First-principles data

CaLaNi4Ge2 in P-6m2, hexagonal
functional: DFT-r2SCAN
volume-specific absorption cross-section σ_abs/V of a small sphere in H₂O (400–700 nm): 25 μm²/μm³
volume-specific absorption cross-section σ_abs/V of a small sphere in H₂O (700–1350 nm): 6.8 μm²/μm³